Simulation summary

With r²SCAN-D4//PBE0-D3(BJ), we obtain for the gas-phase reaction Zr(NMe2)3(NEt2) → Zr(NHEt)(NMe2)3 + C2H4 (remark: not checked against measurements) an enthalpy of activation, ΔH‡, at T = 298 K for one step of 260.3 kJ mol⁻¹. With r²SCAN-D4//ωB97X-D3(BJ), we obtain for the gas-phase reaction Hf(MeCp)2(CH3)2 + SiH3NHSiH3 → Hf(N(SiH3)2)(MeCp)2(CH3) + CH4 (second reactant: a molecular model of an imide bridge; surface modeled: silicon nitride) (remark: not checked against measurements) an activation enthalpy at 298 K relative to the separated reactants on the singlet surface of 49.3 kJ mol⁻¹. With ωB97M(2)//PBE0-D3(BJ), we obtain for the gas-phase reaction Ir(C5Me5)(CO)2 + NH3 → Ir(NH2)(CO)2 + C5Me5H (remark: not checked against measurements; the saddle lies below the separated products; the barrier from the reactants' complex may be much higher) an enthalpy of activation, ΔH‡, at T = 298 K for a single step, with separated reactants as the zero of enthalpy of 149.3 kJ mol⁻¹. With ωB97M(2)//PBE0-D3(BJ), we obtain for the gas-phase reaction Zr(NHiPr)(NMe2)3 → ZrH(NMe2)3 + HN=CMe2 (remark: not checked against measurements; the saddle lies below the separated products) an enthalpy of activation, ΔH‡, at T = 298 K for one step of 141.6 kJ mol⁻¹. With CCSD(T)//PBE0-D3(BJ), we obtain for the gas-phase reaction ZrMe4 + H2S → ZrMe3(SH) + CH4 (remark: not checked against measurements; the barrier from the reactants' complex may be much higher) an enthalpy of activation, ΔH‡, at T = 298 K for a single step, with separated reactants as the zero of enthalpy of 20.8 kJ mol⁻¹. With PBE0-D3(BJ)//ωB97X-D3(BJ), we obtain for the protolytic elimination of CH$_{3}$CHCH$_{2}$ from Rh(CH$_{2}$CHCH$_{2}$)$_{3}$ + CH$_{3}$OH to form Rh(CH$_{2}$CHCH$_{2}$)$_{2}$(CH$_{3}$O) in the gas phase (remark: the same calculation in ωB97M-V missed its lab check on activation energies; the saddle lies below the separated products) an activation enthalpy at 298 K relative to the separated reactants on the singlet surface of 43.6 kJ mol⁻¹. Calculations on the gas-phase reaction AlH2(OMe) → AlH + MeOH with CCSD(T)//PBE0-D3(BJ) (remark: not checked against measurements) yield an enthalpy of activation, ΔH‡, at T = 298 K for one step of 296.1 kJ mol⁻¹. With PW6B95-D3(BJ)//ωB97X-D3(BJ), we obtain for the protolytic elimination of HCl from HfCl$_{4}$ + HI to form HfCl$_{3}$I in the gas phase (remark: the same calculation in ωB97M-V missed its lab check on activation energies) an activation enthalpy at 298 K relative to the separated reactants on the singlet surface of 31.5 kJ mol⁻¹. Calculations on the gas-phase reaction cyclo[C(CH(CH3)2)CH2CH2C(CH3)CHCH] → cyclo[C(C(CH3)2)CH2CHC(CH3)CHCH] + H2 with ωB97M(2)//PBE0-D3(BJ) (remark: the same calculation in ωB97M-V missed its lab check on main-group barriers) yield a ΔH‡ at 298 K for one step of 454.3 kJ mol⁻¹. Calculations on the gas-phase reaction Al(C2H5)2(CH3O) → AlH(C2H5)(CH3O) + C2H4 with PBE0-D3(BJ) (remark: the same calculation in ωB97M-V missed its lab check on main-group barriers) yield a ΔH‡ at 298 K for one step of 142.7 kJ mol⁻¹ and a single-step activation entropy at 298 K and 1 bar of -16 J/(mol K). Calculations on the gas-phase reaction Zr(iPr)(NMe2)3 → ZrH(NMe2)3 + propene with ωB97M(2)//PBE0-D3(BJ) (remark: not checked against measurements) yield an enthalpy of activation, ΔH‡, at T = 298 K for one step of 126.7 kJ mol⁻¹. With optB88-vdW//PBE0-D3(BJ), we obtain for the gas-phase reaction Ir(MeCp)(cod) → IrH(cod) + cyclo[C(CH2)CHCHCHCH] (cod: 1,5-cyclooctadiene) (remark: the same calculation in ωB97M-V missed its lab check on main-group barriers; the saddle lies below the separated products) a ΔH‡ at 298 K for one step of 288.6 kJ mol⁻¹.